Calculated properties

| formula | space group | case | theory | remark | result |
|---|---|---|---|---|---|
| Hf5 Rh4 Ru1 | - | thin film exposing the (110) face, about 9 Å thick, with Ni for the outermost Rh | SOGGA | - | calculated VBM–CBM gap 0.0 eV |
| Ta5B2P | Fmmm | Sn substituting for Ta (4-fold site), 1 in 20 | r2SCAN+rVV10 | - | electronic DOS in a window of about ±0.4 eV centered on the Fermi energy 0.302 states/eV per atom |
| Nb1 Ta10 (001) surface | C2/m | 14.2 Å film | HSE06 | - | calculated VBM–CBM gap 0.0 eV |
| Cs1 H4 K1 Pd1 | I-4m2 | neutral V_H defect, 56-atom cell | HSE06 | - | average outward displacement of the defect's nearest neighbors -0.043 Å; maximum displacement of a host atom from its unrelaxed position 0.309 Å |
| Mg1 Ru6 V5 | - | thin film exposing the (001) face, about 13 Å thick ({110} on the underlying cubic axes), with Os for the outermost Ru | AM05 | - | electronic DOS in a window of about ±0.2 eV centered on the Fermi energy 0.782 states/eV per atom |
| Bi2 O4 Sr1 | C2/m | Zr_Bi defect (site 2 of 2), 1 in 8 | rVV10 | doubtful: differences from other cells or methods may come from unequal k-meshes, smearings or other settings | maximum local spin moment 0.114 μ_B |
| Ge1 O6 Si2 (010) surface | C2/c | 11.1 Å film | HISS | - | CBM depth below vacuum 3.0 eV |
| Ir2 Sc3 Sn1 | P4/mmm | neutral V_Ir defect, 24-atom cell, from the pure elements | HSE06 | doubtful: it includes the strain energy of another functional's geometry | formation enthalpy 3.0 eV |
| Al2 La1 Sc1 | Fm-3m | - | PBEsol | - | electronic DOS in a window of about ±0.4 eV centered on the Fermi energy 0.509 states/eV per atom |
| Cd1 Sc6 Si1 Zn4 | Cmmm | - | r2SCAN | - | density ρ 4.939 g/cc; mean nearest-neighbor separation 2.828 Å; lattice parameter a 4.713 Å; b-axis length 14.24 Å; cell parameter along the c axis 6.730 Å; mean bond length at the Zn site for 8-fold coordination 2.898 Å |
| Sc3Rh4Ga | R-3m | neutral Ga vacancy, 32-atom cell, from the pure elements | PBEsol | - | formation enthalpy 3.2 eV |
| TaCo4Ag | F-43m | neutral Ag vacancy, 24-atom cell | PBEsol+DMFT | - | maximum long-time d-shell magnetic moment in the paramagnetic phase 0.504 μ_B; maximum equal-time d-shell moment 1.523 μ_B |